Formula & Space group & System & Theory & Remark & Result & observed \\
\hline
monoclinic Zr$_4$Zn$_2$O & #12 & - & r²SCAN, for the best-conducting or the mean polarisation & above a zero of ε1 at 1.13 eV that is too damped to count & lowest plasmon energy (best-conducting or mean polarization) 15.74 eV & - \\
D019 MoRh$_3$ & - & - & DFT-r2SCAN & - & formation energy from the elements -0.26 eV/atom & - \\
orthorhombic BaMg$_2$Cu & #63 & - & r²SCAN, with independent particles & - & extinction coefficient κ of the film at a wavelength of 193 nm 1.23; optical constant n of the film at a wavelength of 193 nm 0.61; film thickness required to reach an optical density of 3 at 193 nm 94 nm & - \\
triclinic Sr$_2$Co(SeO$_3$)$_3$ & #2 & - & r²SCAN+U & - & shear modulus 24 GPa; modulus of elasticity in tension 61 GPa & - \\
hexagonal Sr$_2$PdGa$_3$ & #191 & - & DFT-r2SCAN & - & shear modulus 8 GPa; modulus of elasticity in tension 22 GPa & - \\
tetragonal MgHgCd$_2$Se$_4$ & #121 & - & r²SCAN+rVV10 & - & crystal density 5.70 g/cm3; energy relative to competing phases 18 meV per atom; cohesive energy 2.78 eV/atom & - \\
Sr2Ir3Ga9 & C2/c & - & r²SCAN, from the optical spectrum & - & free-carrier plasma frequency ω$_p$ 3.17 eV & - \\
filled skutterudite LaFe$_4$As$_{12}$ & - & - & r²SCAN+DMFT at 600 K with no U on the anions and a fixed double counting, paramagnetic, from the conductivity under 0.5 eV & - & effective plasma frequency ω$_p$ from the DMFT optical spectral weight below 0.5 eV 2.07 eV & - \\
orthorhombic FeCo$_2$B(122) surface & #62 & - & DFT-r2SCAN & - & work function 4.68 eV & - \\
scheelite LuVO$_4$ & - & - & Boltzmann equation in r²SCAN & - & relative coherence contribution to the lattice thermal conductivity at 300 K (BTE, r2SCAN) 6.00 %; ratio of largest to smallest principal lattice thermal conductivity at 300 K from the phonon Boltzmann equation at the r²SCAN level 1.24; κ$_{lat}$ along the lowest-conductivity axis (T = 300 K, r²SCAN) 5.42 W/m·K; mean phonon Γ/ω at 300 K (r2SCAN BTE) 1.80 %; average lattice thermal conductivity at 300 K from the Boltzmann transport equation with r2SCAN 6.29 W/m·K & LuVO4 (zircon type, I41/amd): thermal conductivity 9.77 W/(m K) (along c) \\
orthorhombic Sc$_4$As$_3$Se & #65 & - & DFT-r2SCAN & - & r2SCAN square-wire resistivity ρ (w = 8 nm, T = 300 K, any SOC correction included) 32.2 μΩ·cm; r2SCAN Drude scattering time τ of electrons at 300 K, including any SOC correction 20.3 fs; ρ$_{ph}$(77 K) from Ziman's formula (r2SCAN, with any SOC correction) 1.69 μΩ·cm; ω$_p$ (r2SCAN + SOC correction, if any) 3.83 eV; r2SCAN phonon-limited temperature coefficient of resistivity α at 300 K with any correction for spin-orbit coupling 0.386 % per K; ratio of the largest to the smallest principal resistivity 1.03 & - \\
Mg3ZnTe4 & I-42m & - & r²SCAN+rVV10 & - & shear modulus 15 GPa; modulus of elasticity in tension 41 GPa & - \\
tetragonal La$_2$Ni$_4$ZnGe$_3$ & #99 & - & DFT-r2SCAN & - & crystal density 7.62 g/cm3; energy relative to competing phases 45 meV per atom; cohesive energy 4.54 eV/atom; DOS at the Fermi level 0.74 per eV per atom & - \\
rhombohedral Bi$_2$S$_3$ & #166 & - & DFT-HSE06 & - & calculated band gap 1.34 eV & Bi2S3 (Pnma): band gap 1.3 eV (298 K) \\
rhombohedral HgGa$_4$As$_4$Se & #160 & - & r²SCAN+rVV10 & - & highest principal lattice thermal conductivity (LTC) at 300 K from an r2SCAN phonon BTE calculation 5.18 W/m·K & - \\
orthorhombic TbCrGeO$_5$ & #55 & - & r²SCAN+DMFT at 600 K with no U on the anions, paramagnetic, at long wavelengths & - & static electronic refractive index (DFT+DMFT) 2.124 & - \\
tetragonal Co$_4$Zn & #87 & - & DFT-PBEsol & - & average current spin polarisation with electron–phonon scattering alone 94 %; maximum current spin polarization in any direction (electron–phonon scattering only) 95 %; magnitude of the mean phonon-limited current spin polarization 94 %; phonon-limited resistivity along the most conductive direction at 300 K 4.66 μΩ·cm & - \\
cubic W$_3$Sn & #223 & - & DFT-r2SCAN & - & root-mean-square Fermi speed ⟨v_F²⟩^(1/2) 6.08 10⁵ m/s & - \\
monoclinic Cu$_2$ZnSiTe$_3$S & #8 & - & strained cells' stresses (r²SCAN) & - & longitudinal elastic constant supplied to AMSET 102 GPa & - \\
CTGS (Ca$_3$Ga$_3$TaSi$_2$O$_{14}$) & - & - & DFT-HSE06 & - & calculated direct gap E$_g$^dir 5.98 eV; calculated electronic band gap E$_g$ with SOC included 5.87 eV & - \\
monoclinic SrCaPt & #14 & - & DFT-r2SCAN & - & avg. imaginary dielectric constant from band-to-band transitions (800–2500 nm) 29.9; spectrally averaged (700–1350 nm) volume-normalised absorption of a small nanosphere in water 7.9 μm² per μm³; spectrally averaged (400–700 nm) volume-normalised absorption of a small nanosphere in water 32.8 μm² per μm³ & - \\
Y2ZnTe & Cmcm & - & DFT-r2SCAN & - & formation energy from the elements -0.97 eV/atom & - \\
CdAlSbTe & Pmn21 & temperature: 300 & Boltzmann equation in r²SCAN & - & average lattice thermal conductivity at 300 K from the Boltzmann transport equation with r2SCAN 5.59 W/m·K; smallest principal value of the lattice thermal conductivity tensor at 300 K from the Boltzmann transport equation with r²SCAN 4.40 W/m·K; ratio of largest to smallest principal lattice thermal conductivity at 300 K from the phonon Boltzmann equation at the r²SCAN level 1.58; mean relative phonon linewidth at 300 K (r2SCAN) 1.1 %; relative coherence contribution to the lattice thermal conductivity at 300 K (r2SCAN) 0.76 % & - \\
tetragonal Ba$_2$GdNbO$_6$ & #87 & - & DFT-r2SCAN & - & crystal density 6.71 g/cm3; energy relative to competing phases -56 meV per atom; cohesive energy 6.50 eV/atom & - \\